β-N4Si3, potassium atom occupying a silicon lattice site (K_{Si}), charge -3, K relaxed off the site, like an interstitial beside a vacancy, no free-carrier scattering, 1e20 defects/cm³ by PBEsol (partly with r²SCAN force constants) + T-matrix and Boltzmann transport (remark: the same calculation in r2SCAN missed its lab check on dopants that give free carriers; the defect's scattering is probably a little low; this method makes the pure crystal's conductivity far too high; rough, as a distortion around the defect is nearly unstable) → mean defect-induced phonon scattering rate at 2 THz 2.3 ns⁻¹, mean defect-induced phonon scattering rate at 3 THz 92 ns⁻¹, mean defect-induced phonon scattering rate at 4 THz 28 ns⁻¹, mean defect-induced phonon scattering rate at 6 THz 190 ns⁻¹, mean defect-induced phonon scattering rate at 8 THz 250 ns⁻¹, mean defect-induced phonon scattering rate at 12 THz 210 ns⁻¹
Si, tellurium at a substitutional site (Te_{Si}), neutral, 1e20 defects/cm³ by HSE06 (partly with r²SCAN force constants) + T-matrix and Boltzmann transport (remark: the same calculation in r2SCAN missed its lab check; rough, as its electronic state depends on the k-points; the force constants are rough) → mean defect-induced phonon scattering rate at 1 THz 0.82 ns⁻¹, mean defect-induced phonon scattering rate at 1.5 THz 7.2 ns⁻¹, mean defect-induced phonon scattering rate at 2 THz 130 ns⁻¹, mean defect-induced phonon scattering rate at 3 THz 100 ns⁻¹, mean defect-induced phonon scattering rate at 4 THz 130 ns⁻¹, mean defect-induced phonon scattering rate at 6 THz 140 ns⁻¹
beta-CSi, tungsten atom occupying a silicon lattice site (W_{Si}), neutral, 2 unpaired electrons, 1e20 defects/cm³ by HSE06 (partly with r²SCAN force constants) + T-matrix and Boltzmann transport (remark: the same calculation in r2SCAN missed its lab check; leaves out scattering by the defect's spin or reorientation; from a small supercell, whose images affect the defect strongly) → mean defect-induced phonon scattering rate at 2 THz 6.5 ns⁻¹, mean defect-induced phonon scattering rate at 3 THz 990 ns⁻¹, mean defect-induced phonon scattering rate at 4 THz 100 ns⁻¹, mean defect-induced phonon scattering rate at 6 THz 49 ns⁻¹, mean defect-induced phonon scattering rate at 8 THz 75 ns⁻¹, mean defect-induced phonon scattering rate at 12 THz 78 ns⁻¹
β-Ga2O3 (C2/m), sulfur atom occupying an oxygen lattice site (S_{O}), threefold (two octahedral Ga neighbors) O site, charge +2, S relaxed off the site, no free-carrier scattering, 1e20 defects/cm³ by HSE06 (partly with r²SCAN force constants) + T-matrix and Boltzmann transport (remark: the same calculation in r2SCAN missed its lab check on dopants that give free carriers; the defect's scattering is probably a little low; the longest shear waves are probably too slow) → mean defect-induced phonon scattering rate at 1 THz 0.88 ns⁻¹
monoclinic ZrO2 (P21/c), vacancy on O's site, fourfold O site, neutral, 1e20 defects/cm³ by PBEsol (partly with r²SCAN force constants) + T-matrix and Boltzmann transport (remark: the same calculation in r2SCAN missed its lab check; the host's anharmonic force constants fit less well than usual; a lower structure may have been missed; this charge state may not be the stable one) → mean defect-induced phonon scattering rate at 1.5 THz 0.64 ns⁻¹, mean defect-induced phonon scattering rate at 2 THz 2.0 ns⁻¹, mean defect-induced phonon scattering rate at 3 THz 12 ns⁻¹, mean defect-induced phonon scattering rate at 4 THz 25 ns⁻¹, mean defect-induced phonon scattering rate at 6 THz 29 ns⁻¹, mean defect-induced phonon scattering rate at 8 THz 28 ns⁻¹
GaN, nickel atom occupying a gallium lattice site (Ni_{Ga}), charge -1, 2 unpaired electrons, no free-carrier scattering, 1e20 defects/cm³ by PBEsol (partly with r²SCAN force constants) + T-matrix and Boltzmann transport (remark: the same calculation in r2SCAN missed its lab check on dopants that give free carriers; the defect's scattering is probably a little low; leaves out scattering by the defect's spin or reorientation; from a small supercell, whose images affect the defect strongly; sensitive to a small gap between the defect's levels) → mean defect-induced phonon scattering rate at 1 THz 0.32 ns⁻¹, mean defect-induced phonon scattering rate at 1.5 THz 1.8 ns⁻¹, mean defect-induced phonon scattering rate at 2 THz 7.5 ns⁻¹, mean defect-induced phonon scattering rate at 3 THz 68 ns⁻¹, mean defect-induced phonon scattering rate at 4 THz 62 ns⁻¹, mean defect-induced phonon scattering rate at 6 THz 39 ns⁻¹
AsGa, interstitial gold (Au_{i}), charge +1, no free-carrier scattering, 1e20 defects/cm³ by PBEsol (partly with r²SCAN force constants) + T-matrix and Boltzmann transport (remark: the same calculation in r2SCAN missed its lab check on dopants that give free carriers; the defect's scattering is probably a little low; rough, as an atom is too loosely held to be harmonic) → mean defect-induced phonon scattering rate at 0.5 THz 0.25 ns⁻¹, mean defect-induced phonon scattering rate at 1 THz 26 ns⁻¹, mean defect-induced phonon scattering rate at 1.5 THz 77 ns⁻¹, mean defect-induced phonon scattering rate at 2 THz 80 ns⁻¹, mean defect-induced phonon scattering rate at 3 THz 65 ns⁻¹, mean defect-induced phonon scattering rate at 4 THz 120 ns⁻¹
c-BN, interstitial silicon (Si_{i}), charge +2, no free-carrier scattering, 1e20 defects/cm³ by r²SCAN + T-matrix and Boltzmann transport (remark: this method missed its lab check on dopants that give free carriers; the defect's scattering is probably a little low) → mean defect-induced phonon scattering rate at 3 THz 16 ns⁻¹, mean defect-induced phonon scattering rate at 4 THz 310 ns⁻¹, mean defect-induced phonon scattering rate at 6 THz 180 ns⁻¹, mean defect-induced phonon scattering rate at 8 THz 260 ns⁻¹, mean defect-induced phonon scattering rate at 12 THz 280 ns⁻¹, mean defect-induced phonon scattering rate at 16 THz 230 ns⁻¹
SeZn, antimony atom occupying a zinc lattice site (Sb_{Zn}), charge +1, no free-carrier scattering, 1e20 defects/cm³ by HSE06 (partly with r²SCAN force constants) + T-matrix and Boltzmann transport (remark: the same calculation in r2SCAN missed its lab check on dopants that give free carriers; the defect's scattering is probably a little low; from a small supercell, whose images affect the defect strongly) → mean defect-induced phonon scattering rate at 0.5 THz 1.4 ns⁻¹, mean defect-induced phonon scattering rate at 1 THz 230 ns⁻¹, mean defect-induced phonon scattering rate at 1.5 THz 75 ns⁻¹, mean defect-induced phonon scattering rate at 2 THz 60 ns⁻¹, mean defect-induced phonon scattering rate at 3 THz 34 ns⁻¹
GaInO4Zn (R3m), erbium atom occupying a gallium lattice site (Er_{Ga}), ordered model, neutral, 1e20 defects/cm³ by HSE06 (partly with r²SCAN force constants) + T-matrix and Boltzmann transport (remark: the same calculation in r2SCAN missed its lab check; the real, disordered material conducts heat much less well) → mean defect-induced phonon scattering rate at 1 THz 0.32 ns⁻¹, mean defect-induced phonon scattering rate at 1.5 THz 2.7 ns⁻¹
zinc-blende InAs (F-43m), Mn on In's site, charge -1, 5 unpaired electrons, no free-carrier scattering, 1e20 defects/cm³ by r²SCAN + T-matrix and Boltzmann transport (remark: this method missed its lab check on dopants that give free carriers; the defect's scattering is probably a little low; leaves out scattering by the defect's spin or reorientation; the change in the bonds probably reaches beyond the atoms calculated; the host's gap nearly or wholly closes in this functional) → mean defect-induced phonon scattering rate at 0.5 THz 0.058 ns⁻¹, mean defect-induced phonon scattering rate at 1 THz 1.7 ns⁻¹, mean defect-induced phonon scattering rate at 1.5 THz 17 ns⁻¹, mean defect-induced phonon scattering rate at 2 THz 36 ns⁻¹
TeZn, arsenic atom occupying a tellurium lattice site (As_{Te}), charge -1, no free-carrier scattering, 1e20 defects/cm³ by PBEsol (partly with r²SCAN force constants) + T-matrix and Boltzmann transport (remark: the same calculation in r2SCAN missed its lab check on dopants that give free carriers; the defect's scattering is probably a little low) → mean defect-induced phonon scattering rate at 0.5 THz 0.025 ns⁻¹, mean defect-induced phonon scattering rate at 1 THz 0.69 ns⁻¹, mean defect-induced phonon scattering rate at 1.5 THz 9.4 ns⁻¹, mean defect-induced phonon scattering rate at 2 THz 16 ns⁻¹
GaSb, sodium atom occupying a gallium lattice site (Na_{Ga}), charge -2, Na relaxed off the site, like an interstitial beside a vacancy, no free-carrier scattering, 1e20 defects/cm³ by PBEsol (partly with r²SCAN force constants) + T-matrix and Boltzmann transport (remark: the same calculation in r2SCAN missed its lab check on dopants that give free carriers; the defect's scattering is probably a little low; from a small supercell, whose images affect the defect strongly; the host's gap nearly or wholly closes in this functional) → mean defect-induced phonon scattering rate at 0.5 THz 0.57 ns⁻¹, mean defect-induced phonon scattering rate at 1 THz 30 ns⁻¹, mean defect-induced phonon scattering rate at 1.5 THz 81 ns⁻¹, mean defect-induced phonon scattering rate at 2 THz 110 ns⁻¹, mean defect-induced phonon scattering rate at 3 THz 70 ns⁻¹
alpha-Al2O3, hydrogen atom occupying an oxygen lattice site (H_{O}), charge -2, 1 unpaired electron, H relaxed off the site, like an interstitial beside a vacancy, no free-carrier scattering, 1e20 defects/cm³ by r²SCAN + T-matrix and Boltzmann transport (remark: this method missed its lab check on dopants that give free carriers; the defect's scattering is probably a little low; leaves out scattering by the defect's spin or reorientation) → mean defect-induced phonon scattering rate at 2 THz 4.9 ns⁻¹, mean defect-induced phonon scattering rate at 3 THz 41 ns⁻¹, mean defect-induced phonon scattering rate at 4 THz 280 ns⁻¹, mean defect-induced phonon scattering rate at 6 THz 200 ns⁻¹, mean defect-induced phonon scattering rate at 8 THz 190 ns⁻¹, mean defect-induced phonon scattering rate at 12 THz 210 ns⁻¹
AlAs, germanium atom occupying an arsenic lattice site (Ge_{As}), charge +1, 2 unpaired electrons, no free-carrier scattering, 1e20 defects/cm³ by r²SCAN + T-matrix and Boltzmann transport (remark: this method missed its lab check on dopants that give free carriers; the defect's scattering is probably a little low; leaves out scattering by the defect's spin or reorientation; rough, as its electronic state depends on the k-points; sensitive to a small gap between the defect's levels) → mean defect-induced phonon scattering rate at 0.5 THz 0.069 ns⁻¹, mean defect-induced phonon scattering rate at 1 THz 1.4 ns⁻¹, mean defect-induced phonon scattering rate at 1.5 THz 11 ns⁻¹, mean defect-induced phonon scattering rate at 2 THz 63 ns⁻¹, mean defect-induced phonon scattering rate at 3 THz 82 ns⁻¹, mean defect-induced phonon scattering rate at 4 THz 81 ns⁻¹
AlN, cobalt atom occupying an aluminum lattice site (Co_{Al}), charge +1, 5 unpaired electrons, no free-carrier scattering, 1e20 defects/cm³ by PBEsol (partly with r²SCAN force constants) + T-matrix and Boltzmann transport (remark: the same calculation in r2SCAN missed its lab check on dopants that give free carriers; the defect's scattering is probably a little low; leaves out scattering by the defect's spin or reorientation) → mean defect-induced phonon scattering rate at 2 THz 0.38 ns⁻¹, mean defect-induced phonon scattering rate at 3 THz 2.3 ns⁻¹, mean defect-induced phonon scattering rate at 4 THz 11 ns⁻¹, mean defect-induced phonon scattering rate at 6 THz 140 ns⁻¹, mean defect-induced phonon scattering rate at 8 THz 88 ns⁻¹, mean defect-induced phonon scattering rate at 12 THz 100 ns⁻¹
InP, chromium atom occupying an indium lattice site (Cr_{In}), neutral, 3 unpaired electrons, 1e20 defects/cm³ by r²SCAN + T-matrix and Boltzmann transport (remark: this method missed its lab check; leaves out scattering by the defect's spin or reorientation; rough, as its electronic state depends on the k-points) → mean defect-induced phonon scattering rate at 0.5 THz 11 ns⁻¹, mean defect-induced phonon scattering rate at 1 THz 250 ns⁻¹, mean defect-induced phonon scattering rate at 1.5 THz 60 ns⁻¹, mean defect-induced phonon scattering rate at 2 THz 47 ns⁻¹, mean defect-induced phonon scattering rate at 3 THz 91 ns⁻¹
zinc-blende BP (F-43m), fluorine atom occupying a phosphorus lattice site (F_{P}), charge -1, 1 unpaired electron, F relaxed off the site, no free-carrier scattering, 1e20 defects/cm³ by HSE06 (partly with r²SCAN force constants) + T-matrix and Boltzmann transport (remark: the same calculation in r2SCAN missed its lab check on dopants that give free carriers; leaves out scattering by the defect's spin or reorientation; from a small supercell, whose images affect the defect strongly) → mean defect-induced phonon scattering rate at 1.5 THz 0.21 ns⁻¹, mean defect-induced phonon scattering rate at 2 THz 0.68 ns⁻¹, mean defect-induced phonon scattering rate at 3 THz 4.2 ns⁻¹, mean defect-induced phonon scattering rate at 4 THz 31 ns⁻¹, mean defect-induced phonon scattering rate at 6 THz 110 ns⁻¹, mean defect-induced phonon scattering rate at 8 THz 140 ns⁻¹
rutile GeO2, interstitial boron (B_{i}), charge +3, no free-carrier scattering, 1e20 defects/cm³ by HSE06 (partly with r²SCAN force constants) + T-matrix and Boltzmann transport (remark: the same calculation in r2SCAN missed its lab check on dopants that give free carriers; the defect's scattering is probably a little low) → mean defect-induced phonon scattering rate at 1.5 THz 0.82 ns⁻¹, mean defect-induced phonon scattering rate at 2 THz 2.7 ns⁻¹, mean defect-induced phonon scattering rate at 3 THz 17 ns⁻¹, mean defect-induced phonon scattering rate at 4 THz 80 ns⁻¹, mean defect-induced phonon scattering rate at 6 THz 110 ns⁻¹, mean defect-induced phonon scattering rate at 8 THz 130 ns⁻¹
zinc-blende AlP, interstitial magnesium (Mg_{i}), charge +2, no free-carrier scattering, 1e20 defects/cm³ by r²SCAN + T-matrix and Boltzmann transport (remark: this method missed its lab check on dopants that give free carriers; the defect's scattering is probably a little low) → mean defect-induced phonon scattering rate at 1 THz 0.066 ns⁻¹, mean defect-induced phonon scattering rate at 1.5 THz 0.40 ns⁻¹, mean defect-induced phonon scattering rate at 2 THz 1.5 ns⁻¹, mean defect-induced phonon scattering rate at 3 THz 13 ns⁻¹, mean defect-induced phonon scattering rate at 4 THz 65 ns⁻¹, mean defect-induced phonon scattering rate at 6 THz 150 ns⁻¹